First-principles data

Q: What does r2SCAN+rVV10 give for C10H16Br6In2P2 [Pm]?
A: The C11 is 13.7 GPa, the C12 is 4.8 GPa, the C13 is 7.9 GPa, the C22 is 14.8 GPa, the C23 is 7.8 GPa and the C33 is 14.6 GPa.

Q: What does r2SCAN give for PtPdScY [Amm2]?
A: The C11 is 156 GPa, the C12 is 87.2 GPa, the C13 is 99.8 GPa, the C22 is 125 GPa, the C23 is 77.5 GPa and the C33 is 175 GPa.

Task: estimate the r2SCAN+rVV10 result for PbRbAs [P63mc].
Answer: C11 46.8 GPa, C12 18.0 GPa, C13 16.7 GPa, C33 36.2 GPa and C44 16.7 GPa

Task: estimate the r2SCAN result for ScNbNi4Al2 [P4/mmm].
Answer: C11 278 GPa, C12 86.6 GPa, C13 128 GPa, C33 227 GPa, C44 68.7 GPa and C66 41.9 GPa

Task: estimate the r2SCAN+rVV10 result for C4H7I2NS2 [Cc].
Answer: C46 0.2 GPa

Q: What does r2SCAN give for Mg5AgAu6 [Immm]?
A: The C44 is 56.0 GPa, the C55 is 4.9 GPa and the C66 is 55.4 GPa.

Task: estimate the r2SCAN result for CaCu(CO3)2 [P-1].
Answer: C24 -11.4 GPa, C25 -16.2 GPa, C26 8.7 GPa, C34 -15.9 GPa, C35 -7.9 GPa and C36 3.3 GPa

Task: estimate the r2SCAN result for Sc4Zn3Ge [R-3m].
Answer: C11 167 GPa, C12 52.8 GPa, C13 35.8 GPa, C33 177 GPa, C44 40.3 GPa and C14 -23.3 GPa